Computed values

MS-B86bl gives TaNbCo3Al3 (P4mm) (+2% biaxial strain in the (001) plane, other dimensions held) a N(E) within ~0.2 eV of EF of 0.979 states/eV per atom, an energy relative to the unstrained structure of 12.36 meV per atom and a mean in-plane stress σ∥ (positive = tensile) of 6.884 GPa.
DFT-HSE06 gives Ge1 Ni1 Zr1 (P4/nmm) (at 15 gigapascals) a N(E) within ~0.2 eV of EF of 0.266 states/eV per atom.